DFT results

## CaZnSbH (space group R-3m, #166)
r2SCAN results
formation energy: -0.64 eV/atom

## SiO2 (space group P21/c), Ga substituting for Si (site 3 of 4), 1 in 16
r2SCAN results
total spin magnetic moment of the cell: 1 μB
maximum local spin moment: 0.360 μB

## CaCuBi (space group P31m, #157), neutral bismuth-on-calcium antisite defect (Bi_Ca), 27 atoms per supercell, pure elements as reference
SOGGA11 results
remark: doubtful: it includes the strain energy of another functional's geometry
energy of formation: 3.19 eV

## LaYAgCu (space group P4mm)
r2SCAN results
computed electronic band gap: 0.00 eV

## Ba2MgAu6Al (space group R-3m, #166), (10-10)-oriented surface, film 7.9 angstroms in thickness
LDA results
remark: doubtful: it includes the strain energy of another functional's geometry
surface energy: 0.94 J m⁻²

## HfNi4Al3 (space group R-3m, #166), zinc-for-aluminum substitution (Zn_Al) (8-fold site), 1 out of 12
r2SCAN results
electronic DOS in a window of about ±0.4 eV centered on the Fermi energy: 0.509 states/eV per atom

## BaMgS2 (space group Pmmn, #59), (010)-oriented surface, film 12.5 angstroms in thickness
mBEEF results
electron affinity: 2.25 eV

## SrMgS2O8 (space group R-3, #148), neutral oxygen self-interstitial (O_i), periodic cell with 48 atoms
PBE0-1/3 results
computed largest E_g near the Fermi energy: 9.105 eV
computed gap between the highest occupied and lowest unoccupied levels: 9.105 eV